Simulation summary

crystal & symmetry & case & method & remark & result \\
\hline
TiSi2 & Cmcm & free-standing 0.8 nm thick (110) film, 14 atomic layers, both faces Si-terminated and cut 0.40 Å above the next Si layer, 300 K, current along [1-10] & RPBE on rescaled r²SCAN geometries & not checked against measurements & G$_{ball}$/W (ΔE$_F$ = -0.2 eV) 3.07 G₀/nm; G$_{ball}$/W (ΔE$_F$ = -0.1 eV) 3.40 G₀/nm; G$_{ball}$/W (ΔE$_F$ = +0.1 eV) 3.06 G₀/nm; G$_{ball}$/W (ΔE$_F$ = +0.2 eV) 2.33 G₀/nm \\
OsSi & Pm$\bar{3}$m, cubic & free-standing (100) slab, 0.44 nm thick,, 3 atomic layers, both faces Si-terminated, 300 K, current along [010] & RPBE on rescaled r²SCAN geometries & not checked against measurements & G$_{ball}$/W (ΔE$_F$ = -0.2 eV) 5.94 G₀/nm; G$_{ball}$/W (ΔE$_F$ = -0.1 eV) 4.84 G₀/nm; G$_{ball}$/W (ΔE$_F$ = +0.1 eV) 4.65 G₀/nm; G$_{ball}$/W (ΔE$_F$ = +0.2 eV) 4.43 G₀/nm \\
OsAl & Pm$\bar{3}$m, cubic & free-standing (100) slab, 1.05 nm thick,, 7 atomic layers, both faces Al-terminated, 300 K, current along [011] & RPBE on rescaled r²SCAN geometries & not checked against measurements & width-normalised Sharvin conductance G$_{Sh}$/W 12.0 G₀/nm; conductance per unit cross-section in the ballistic limit 0.876 ×10¹⁵ S/m²; ballistic G/A as a fraction of the bulk value 0.657; bulk-normalized conductivity (CRTA, same τ as bulk) 0.537 \\
PtAl$_2$ & Fm$\bar{3}$m, cubic & free-standing (110) slab, 0.21 nm thick,, 1 atomic layer, 300 K, current along [001] & PBEsol + non-self-consistent spin-orbit coupling on rescaled r²SCAN geometries & not checked against measurements & width-normalised Sharvin conductance G$_{Sh}$/W 2.62 G₀/nm; conductance per unit cross-section in the ballistic limit 0.972 ×10¹⁵ S/m²; ballistic G/A as a fraction of the bulk value 1.12; bulk-normalized conductivity (CRTA, same τ as bulk) 0.831 \\
Ni$_2$Al$_3$ & P$\bar{3}$m1, trigonal & free-standing (10$\bar{1}$0) slab, 2.84 nm thick,, 25 atomic layers, both faces Al-terminated, 300 K, current along [0001] & r2SCAN & not checked against measurements & G$_{ball}$/W (ΔE$_F$ = -0.2 eV) 14.2 G₀/nm; G$_{ball}$/W (ΔE$_F$ = -0.1 eV) 13.1 G₀/nm; G$_{ball}$/W (ΔE$_F$ = +0.1 eV) 12.6 G₀/nm; G$_{ball}$/W (ΔE$_F$ = +0.2 eV) 13.6 G₀/nm \\
Ta$_2$Si & I4/mcm, tetragonal & free-standing (101) slab, 1.17 nm thick,, 18 atomic layers, both faces Ta-terminated and cut 0.34 Å above the next Si layer, 300 K, current along [1-1-1] & RPBE on rescaled r²SCAN geometries & not checked against measurements & width-normalised Sharvin conductance G$_{Sh}$/W 4.65 G₀/nm; conductance per unit cross-section in the ballistic limit 0.305 ×10¹⁵ S/m²; ballistic G/A as a fraction of the bulk value 0.687; bulk-normalized conductivity (CRTA, same τ as bulk) 0.321 \\